With r2SCAN, we obtain for the RuTa4 (1 1 0) surface (I4/m) (5.1 Å film) a mean distance to the nearest neighbour of 2.687 Å, a distance between the film's outermost nuclei of 3.650 Å and a shortest distance between two atoms of 2.647 Å.
With HSE06, we obtain for the Ba4SbBr5 (1 1 0) surface (C2/m) (19.0 Å film) a mean distance to the nearest neighbour of 3.243 Å, a distance between the film's outermost nuclei of 18.03 Å and a shortest distance between two atoms of 3.032 Å.
Calculations on a sheet of ZrP2O6F2 (P-3m1) (3 layers) with HSE06+D3 yield a mean distance to the nearest neighbour of 1.561 Å, a height between the outermost atoms of 18.58 Å and a mean spacing of the layers of 6.152 Å.
Calculations on the CoVSi (11-20) surface (R-3m) (3.7 Å film) with r2SCAN (remark: doubtful: the cells may be in different spin or electronic states, so their differences needn't come from the stated change) yield a mean distance to the nearest neighbour of 2.175 Å, a distance between the film's outermost nuclei of 2.242 Å and a shortest distance between two atoms of 2.152 Å.
Calculations on the WMg3N3 (0 0 1) surface (Cmcm) (11.1 Å film) with r2SCAN yield a mean distance to the nearest neighbour of 2.005 Å, a distance between the film's outermost nuclei of 9.122 Å and a shortest distance between two atoms of 1.831 Å.
Calculations on the ZnCuAuHf (1 1 0) surface (F-43m) (4.5 Å film) with r2SCAN yield a mean distance to the nearest neighbour of 2.660 Å, a distance between the film's outermost nuclei of 3.005 Å and a shortest distance between two atoms of 2.590 Å.
With r2SCAN, we obtain for the (11-20) surface of TiSiC2 (R3m) (4.8 Å film) a mean distance to the nearest neighbour of 1.884 Å, a distance between the film's outermost nuclei of 3.363 Å and a shortest distance between two atoms of 1.793 Å.
Calculations on the AgY2Se (0 0 1) surface (Cmcm) (8.3 Å film) with r2SCAN yield a mean distance to the nearest neighbour of 2.860 Å, a distance between the film's outermost nuclei of 6.465 Å and a shortest distance between two atoms of 2.798 Å.
With r2SCAN, we obtain for the Al3Cu2CoZrHf2 (1 1 0) surface (Amm2) (5.6 Å film) a mean distance to the nearest neighbour of 2.524 Å, a distance between the film's outermost nuclei of 4.905 Å and a shortest distance between two atoms of 2.397 Å.
With r2SCAN, we obtain for the Ti3C2O (0 1 0) surface (C2/m) (4.5 Å film) a mean distance to the nearest neighbour of 2.085 Å, a distance between the film's outermost nuclei of 3.122 Å and a shortest distance between two atoms of 2.049 Å.
With HSE06, we obtain for the pyrite-type GeN2 (0 0 1) surface (Pa-3) (11.7 Å film) a mean distance to the nearest neighbour of 1.615 Å, a distance between the film's outermost nuclei of 10.24 Å and a shortest distance between two atoms of 1.433 Å.
With PBEsol, we obtain for a (110) slab of CuAgYLa (about 8 Å thick, with Cd for the outermost Ag) a mean distance to the nearest neighbour of 2.943 Å, a height between the outermost atoms of 5.234 Å and a distance from a replaced site to the nearest atom of the rest of the film of 3.112 Å.
Calculations on the Ba4AsBr5 (1 0 0) surface (Immm) (7.3 Å film) with r2SCAN yield a mean distance to the nearest neighbour of 3.157 Å, a distance between the film's outermost nuclei of 5.146 Å and a shortest distance between two atoms of 3.069 Å.
Calculations on the (10-11) surface of Au6Cu7 (R-3m) (12.6 Å film) with r2SCAN yield a mean distance to the nearest neighbour of 2.551 Å, a distance between the film's outermost nuclei of 11.83 Å and a shortest distance between two atoms of 2.436 Å.
Calculations on the Al2InC (10-10) surface (P63/mmc) (5.4 Å film) with PBEsol yield a mean distance to the nearest neighbour of 2.177 Å, a distance between the film's outermost nuclei of 6.686 Å and a shortest distance between two atoms of 2.005 Å.
Calculations on the HgCd4S4Se (11-20) surface (R3m) (6.2 Å film) with HSE06 yield a mean distance to the nearest neighbour of 2.498 Å, a distance between the film's outermost nuclei of 4.704 Å and a shortest distance between two atoms of 2.451 Å.
Calculations on the URb2O4 (1 0 0) surface (I4/mmm) (4.3 Å film) with HSE06 yield a mean distance to the nearest neighbour of 2.250 Å, a distance between the film's outermost nuclei of 2.376 Å and a shortest distance between two atoms of 1.890 Å.
Calculations on a 2D form of TaHf2S3Te3 (Cm) (1 layer) with r2SCAN+D3(BJ) yield a mean distance to the nearest neighbour of 2.606 Å, a height between the outermost atoms of 3.857 Å, a lattice constant a of 3.686 Å and a lattice constant b of 19.15 Å.
Calculations on the (101) surface of V3Cr2Ru (P4/mmm) (8.3 Å film) with r2SCAN yield a mean distance to the nearest neighbour of 2.404 Å, a distance between the film's outermost nuclei of 6.962 Å and a shortest distance between two atoms of 2.291 Å.
Calculations on the (110) surface of Ti5Mo3 (P4/mmm) (6.7 Å film) with r2SCAN yield a mean distance to the nearest neighbour of 2.620 Å, a distance between the film's outermost nuclei of 4.457 Å and a shortest distance between two atoms of 2.572 Å.
Calculations on the (11-20) surface of CaY2Te3 (P-3m1) (10.9 Å film) with r2SCAN yield a mean distance to the nearest neighbour of 3.016 Å, a distance between the film's outermost nuclei of 9.108 Å and a shortest distance between two atoms of 2.888 Å.
Calculations on the (101) surface of Ti3Sb (I4/mcm) (7.0 Å film) with r2SCAN yield a mean distance to the nearest neighbour of 2.699 Å, a distance between the film's outermost nuclei of 5.668 Å and a shortest distance between two atoms of 2.596 Å.
Calculations on the RuTa2 (0 0 1) surface (I4/mmm) (4.8 Å film) with r2SCAN yield a mean distance to the nearest neighbour of 2.626 Å, a distance between the film's outermost nuclei of 2.710 Å and a shortest distance between two atoms of 2.626 Å.
Calculations on the Zn4PtLa5 (1 1 0) surface (P4/mmm) (5.2 Å film) with r2SCAN yield a mean distance to the nearest neighbour of 2.973 Å, a distance between the film's outermost nuclei of 3.184 Å and a shortest distance between two atoms of 2.846 Å.
Calculations on the Mo8WNb3 (0 0 1) surface (Immm) (4.7 Å film) with r2SCAN yield a mean distance to the nearest neighbour of 2.579 Å, a distance between the film's outermost nuclei of 3.036 Å and a shortest distance between two atoms of 2.470 Å.
With r2SCAN, we obtain for the (010) surface of NbPd2 (Immm) (11.7 Å film) a mean distance to the nearest neighbour of 2.753 Å, a distance between the film's outermost nuclei of 9.848 Å and a shortest distance between two atoms of 2.711 Å.
Calculations on the Co5GeSi4 (1 1 0) surface (P4/m) (4.5 Å film) with r2SCAN yield a mean distance to the nearest neighbour of 2.294 Å, a distance between the film's outermost nuclei of 3.645 Å and a shortest distance between two atoms of 2.255 Å.
Calculations on a sheet of Sn2Te3 (R-3m) (3 layers) with r2SCAN+rVV10 yield a mean distance to the nearest neighbour of 2.983 Å, a height between the outermost atoms of 28.13 Å and a mean spacing of the layers of 10.41 Å.
Calculations on the Cu3YSr2O6 (1 0 1) surface (P4/mmm) (7.1 Å film) with r2SCAN yield a mean distance to the nearest neighbour of 1.992 Å, a distance between the film's outermost nuclei of 5.894 Å and a shortest distance between two atoms of 1.771 Å.
With r2SCAN, we obtain for the ThCr2Si2-type Rh2BaAs2 (1 0 1) surface (I4/mmm) (3.8 Å film) a mean distance to the nearest neighbour of 2.552 Å, a distance between the film's outermost nuclei of 2.575 Å and a shortest distance between two atoms of 2.354 Å.
With PBEsol, we obtain for a (100) slab of AlPdMg4 (about 10 Å thick, with Cd for the outermost Mg) a mean distance to the nearest neighbour of 2.702 Å, a height between the outermost atoms of 8.247 Å and a distance from a replaced site to the nearest atom of the rest of the film of 2.771 Å.
Calculations on the (010) surface of Pt2Au2Cu3 (P-1) (10.7 Å film) with r2SCAN yield a mean distance to the nearest neighbour of 2.599 Å, a distance between the film's outermost nuclei of 9.787 Å and a shortest distance between two atoms of 2.560 Å.